Simulation summary

Sr2LaRuO6 in #148 by r2SCAN (remark: not the ground state) → magnetic moment per atom 0.30 μB per atom
Al5PN2Sb2 in #44 by PET-OMat-S (machine-learned potential) → isotropic shear modulus μ (Hill approximation) 30.58 GPa, VRH-averaged elastic modulus E 81.95 GPa, Poisson's ratio from the Hill-averaged bulk and shear moduli 0.340, polycrystalline P-wave velocity 5.677 km/s, speed of sound (shear waves, polycrystal) 2.795 km/s, ΘD (elastic) 352.9 K
Mg3HgSe4 in P-43m by r2SCAN (remark: doubtful: two programs disagree under PBEsol; without LO-TO splitting) → highest phonon wavenumber at q = 0 (without LO–TO splitting) 299 1/cm
K3TeF in #221 by r2SCAN → volume 29.0 Å³ per atom